Calculated properties

Task: estimate the transition-state theory with Eckart tunneling on PW6B95-D3(BJ)//ωB97X-D3(BJ) result for the gas-phase reaction SiCl(CH3)3 + cyclo[OSiH2OSiH2] → Si(CH3)3(OSiH2OSiH2Cl) (second reactant: a molecular model of a siloxane ring of two Si; surface modeled: silica) (remark: not checked against measurements).
Answer: log10(k∞/cm³ molecule⁻¹ s⁻¹) at 100 °C -24.0, log10(k∞/cm³ molecule⁻¹ s⁻¹) at 200 °C -22.1, log10(k∞/cm³ molecule⁻¹ s⁻¹) at 300 °C -20.8 and log10(k∞/cm³ molecule⁻¹ s⁻¹) at 400 °C -19.8

Task: estimate the rev-vdW-DF2 result for the reaction MoH((CH3)3CN)2Cl* + H* → Mo((CH3)3CN)2Cl* + H2* on Mo(110) (remark: this method missed its lab check; a ligand is bound by another atom than usual; probably too high; only an estimate, as no saddle converged; further bonds break past the saddle).
Answer: ΔE‡ from the separately adsorbed reactants 1.52 eV

Q: What does transition-state theory on r2SCAN+rVV10 give for (1,3-cyclohexadiene)(p-cymene)ruthenium adsorbed on amorphous SiO2 with 4.1 OH per nm² (1.45 nm² cell, gas at 10 Pa) (remark: not checked against measurements; one patch of a glass that a learned potential made; the slab has a lower form)?
A: The log10(equilibrium coverage) of the molecularly adsorbed species at 250 °C, as a fraction of sites and with reactions neglected is -3.9.

Task: estimate the r2SCAN+rVV10 result for atomic F adsorbed on fluorinated rutile SnO2(110), with 4.7 terminal F and 4.7 bridging F per nm² (coverage 0.78 per nm²) (remark: not checked against measurements; depends on the slab's thickness).
Answer: adsorption energy, negative when adsorption is favourable -0.56 eV and Ead referenced to 0.5 F2 0.30 eV

Task: estimate the r2SCAN+rVV10//rev-vdW-DF2 result for SiH* → H* + Si* on Rh(211) (remark: not checked against measurements; the slab's lower magnetic state isn't used).
Answer: reaction energy with each species adsorbed separately -0.36 eV

Task: estimate the HSE06 (partly with r2SCAN force constants) + T-matrix and Boltzmann transport result for Zn-site Be in ZnO (neutral defects at 1e20 cm⁻³) (remark: the same calculation in r2SCAN missed its lab check).
Answer: average defect scattering rate of 1.5 THz phonons from the force-constant difference alone 1.0 ns⁻¹, average defect scattering rate of 2 THz phonons from the force-constant difference alone 2.6 ns⁻¹, average defect scattering rate of 3 THz phonons from the force-constant difference alone 17 ns⁻¹ and average defect scattering rate of 4 THz phonons from the force-constant difference alone 35 ns⁻¹

Task: estimate the PBEsol result for orthorhombic antipolar Hf0.5Zr0.5O2 (space group No. 61, Pbca) containing yttrium on 3.12% and tantalum on 3.12% of its cation sites (σ = 0, single SQS configuration, Hf15Zr15YTaO64) (remark: not checked against measurements).
Answer: energy relative to the polar orthorhombic Pca2_1 phase -14.2 meV per formula unit

Q: What does ωB97M-V//ωB97X-D3(BJ) give for the gas-phase dissociation 1,3-C4F6⁺ → CF2CFCFCF + F⁺ (parent molecule: hexafluoro-1,3-butadiene) (remark: not checked against measurements)?
A: The 0 K dissociation energy is 14.03 eV.

Q: What does ωB97M-V//ωB97X-D3(BJ) give for the gas-phase dissociation GaCpMe⁺ → GaMe⁺ + Cp (remark: not checked against measurements)?
A: The 0 K dissociation energy is 3.66 eV.

Task: estimate the B2GP-PLYP-D3(BJ)//ωB97X-D3(BJ) result for the reaction Lu(OH)(g) → Lu(g) + OH(g) (remark: not checked against measurements; an atom's spin-orbit lowering may be too small).
Answer: dissociation energy at 0 K 6.11 eV

Q: What does r2SCAN+rVV10 give for single Ni atom on suspended h-BN monolayer with a tetravacancy centred on one N whose 6 edge atoms are each terminated by one H (in its adsorbed configuration)?
A: The electrons lost by Ni according to Bader charge analysis is 0.03 e, the site-projected moment of Ni (Hirshfeld scheme) is 1.70 μ_B, the total magnetic moment is 2 μ_B, the d_min(Ni–B) is 2.15 Å and the d_min(Ni–N) is 2.22 Å.

Task: estimate the CCSD(T)//ωB97X-D3(BJ) result for the gas-phase ion-pair formation e⁻ + ZnMeCl → ZnCl⁻ + CH3⁺ + e⁻ (remark: not checked against measurements).
Answer: thermodynamic threshold energy at 0 K 10.96 eV

Q: What does HSE06 on r2SCAN geometries give for an O atom (neighbours Ga at 1.94 Å (which has 4 O), Ga at 1.98 Å (4 O), Zn at 2.03 Å (4 O), In at 2.32 Å (4 O); 3.52 Å from the defect) at an O vacancy holding one H (charge 0; as H on metal; the missing O was bonded to 1 In and 2 Ga; nearest metals Ga at 1.7 Å, In at 2.3 Å, Ga at 2.5 Å, Ga at 3.5 Å and Zn at 3.6 Å) in low-density a-InGaZnO4 (ρ = 5.53 g/cm³) (remark: not checked against measurements; a learned potential made the glass; it may ionize in a larger cell; this form is never the stable one in HSE06)?
A: The ¹⁷O a_iso is -114 MHz, the principal ¹⁷O HFCC (smallest in magnitude) is -102 MHz, the ¹⁷O hyperfine coupling Ayy (intermediate-magnitude principal value) is -102 MHz and the largest-magnitude principal value of the ¹⁷O hyperfine tensor is -139 MHz.

Task: estimate the ωB97M-V/SMD//B3LYP-D4 result for Si–N bond cleavage in Si(NH2)3-N(CH3)SiH3 (a cluster model of SiCN) by F⁻ in aqueous solution (with 3 extra explicit water molecules and 1 M etchant, via an associative route) (remark: this method missed its lab check; ωB97M-V's Si-N barriers are far below those from measured etch rates).
Answer: ΔG‡(25 °C, largest rise from reactants or any earlier minimum) 78.7 kJ mol⁻¹, log₁₀(k_TST/s⁻¹) per bond (25 °C, [etchant] = 1 M) -1.0 and dilute-limit log k at 25 °C (k = second-order Eyring rate constant per bond in M⁻¹ s⁻¹) -1.0

Q: What does optB88-vdW//rev-vdW-DF2 give for the elementary step CH2NH2* + * → CHNH2* + H* on Ru(0001) (remark: the same calculation in rev-vdW-DF2 missed its lab check)?
A: The intrinsic activation energy of the surface step, from the adsorbed reactant is 0.35 eV.

Task: estimate the scalar-relativistic r2SCAN result for the isolated neutral Ag–Sb diatomic system (lowest-lying electronic state obtained).
Answer: energy of the second-lowest electron configuration found relative to the lowest at r = 1.5 Å 0.88 eV